Calculated properties

| compound | symmetry | system | measured | method | remark | result |
|---|---|---|---|---|---|---|
| Y4ZrN5 | I4/m | neutral zirconium on the yttrium site (Zr(Y)), calculated in a cell of 30 atoms | - | r2SCAN | - | average outward displacement of the defect's nearest neighbors -0.090 Å; maximum atomic displacement in the host lattice 0.103 Å |
| silicon monophosphide | P-3m1 | neutral missing phosphorus atom (v(P)), P-rich environment, 36 atoms per supercell | - | PET-OMat-S+D3(BJ) (machine-learned potential) | - | E_form 2.44 eV |
| KIn2ClBr2(110) | I4/mmm | thickness t = 6.4 Å | - | r2SCAN | - | valence band maximum below the vacuum level 5.14 eV |
| In2PAs | P3m1 | substitutional antimony on the phosphorus site (Sb(P)) (site 3 of 4), 1-in-12 replacement | - | r2SCAN+D4 | - | ΔE_sub 0.46 eV |
| Cs4CrTe4(110) | I-42m | thickness t = 15.9 Å | - | r2SCAN | - | mean distance to the closest neighbouring atom 3.115 Å; height difference between the highest and lowest nuclei in the film 15.39 Å; smallest interatomic separation 2.519 Å |
| YZr4O9 | P1 | neutral missing oxygen atom (v(O)) (site 9 of 9), relative to the pure elements, supercell of 28 atoms | - | PBEsol | - | E_form 6.09 eV |
| BaRh2GaAs | I4mm | substitutional aluminum on the gallium site (Al(Ga)), 1-in-5 replacement | - | HSE06 | - | N(E) within ~0.4 eV of EF 0.236 states/eV per atom |
| SrPd2Ga(10-10) | P6_3/mmc | thickness t = 7.5 Å | - | HSEsol | - | electron work function 3.25 eV |
| RbKN4 | C2/m | (010) surface, 6.7 Å film | - | HSE06 | - | calculated bandgap 0.00 eV |
| WNi3Zn2 | P4/mmm | - | - | r2SCAN | - | mean atomic volume 12.1 Å3/atom |
| RuRhZnSn | F-43m | substitutional aluminum on the zinc site (Al(Zn)), 1-in-8 replacement | - | r2SCAN | - | ΔE_sub -1.22 eV |
| KO | Cmce | - | formation enthalpy = -495.8 kJ/mol for K2O2 (298 K) | r2SCAN+D3(BJ)-ATM | - | E_form -1.23 eV atom⁻¹ |
| CoGeTe | Pbca | neutral Ge vacancy, 24-atom cell, from the pure elements | - | r2SCAN+rVV10 | - | E_form 2.19 eV |
| RuPdGa2(110) | P4/mmm | thickness t = 4.3 Å | - | PBEsol | - | surface energy γ 1.69 J/m2 |
| ZrMoS2Te2 | P3m1 | neutral missing sulfur atom (v(S)) (next to 3 Mo), calculated in a cell of 24 atoms | - | HSE06 | - | N(E) within ~0.4 eV of EF 0.315 states/eV per atom |
| Ga2AlN2P | Imm2 | (100) surface, 10.2 Å film | - | HISS | - | valence band maximum below the vacuum level 6.33 eV |
| SrRuIrSi2 | I-4m2 | (100) surface, 12.5 Å film | - | HSEsol | - | electron work function 3.99 eV |
| Ca2Ag2BiSb | Pmc2_1 | - | - | TM | doubtful: it includes the strain energy of another functional's geometry | E_form -0.61 eV atom⁻¹ |
| TaPtZn2(110) | P4mm | thickness t = 6.0 Å | - | r2SCAN+rVV10+SOC | - | N(E) within ~0.2 eV of EF 0.469 states/eV per atom |
| Pd2TeSe6(11-20) | P-31m | thickness t = 10.1 Å | - | HSE12s | doubtful: it includes the strain energy of another functional's geometry | surface energy γ -0.17 J/m2 |
| ScZr2Bi | Cmcm | (110) surface, 8.3 Å film | - | r2SCAN | - | mean distance to the closest neighbouring atom 3.001 Å; height difference between the highest and lowest nuclei in the film 7.529 Å; smallest interatomic separation 2.943 Å |
| AcTlSe2 | R-3m | - | - | HSE06 | - | mean atomic volume 34.7 Å3/atom |
| W3VS5Se3 | P3m1 | neutral missing selenium atom (Va(Se)) (site 3 of 3), relative to the pure elements, supercell of 36 atoms | - | r2SCAN | doubtful: it includes the strain energy of another functional's geometry | E_form 2.53 eV |
| MgHf2O5 | Cmcm | - | - | PBEsol | - | E_form -3.43 eV atom⁻¹ |
| SnF3 | C2/c | - | - | r2SCAN | - | calculated largest gap near EF 4.133 eV; calculated ε(lowest unoccupied) − ε(highest occupied) 4.133 eV |
| Pt2Ag | P2_1/m | - | - | LDA | - | mean atomic volume 15.1 Å3/atom |
| Gd2Co2BC3 | P1 | - | - | PET-OMat-S (machine-learned potential) | - | isotropic shear modulus μ (Hill approximation) 70.30 GPa; E_VRH 182.6 GPa; highest Γ-point phonon frequency of the simulation cell 1257 cm⁻¹; ΔH_mix relative to GdCoC2 (Cc) and GdCoB2 (Cc) -16.03 meV atom⁻¹; Poisson's ratio (Voigt–Reuss–Hill average) 0.298; longitudinal wave velocity of the polycrystalline aggregate 5.611 km s⁻¹ |
| NiPtO3(11-20) | R-3 | thickness t = 5.1 Å | - | r2SCAN | not the ground state | largest atomic spin magnetic moment 1.457 μ_B |
| Ga7AlSe5S3 | P3m1 | neutral missing selenium atom (v(Se)) (site 1 of 5), relative to the pure elements, supercell of 48 atoms | - | PBEsol+D3(BJ) | doubtful: it includes the strain energy of another functional's geometry | E_form 3.26 eV |
| HfZrTi4N6 | P3m1 | neutral missing titanium atom (v(Ti)) (site 3 of 4), relative to the pure elements, supercell of 48 atoms | - | PET-OMAD-S (machine-learned potential) | - | E_form 3.64 eV |
| PdZrMoSe6 | Cm | - | - | r2SCAN | - | N(E) within ~0.4 eV of EF 0.258 states/eV per atom |
| NaGaAs | C2/m | neutral gallium on the arsenic site (Ga(As)), relative to the pure elements, supercell of 36 atoms | - | SCAN+rVV10 | doubtful: it includes the strain energy of another functional's geometry | E_form 1.92 eV |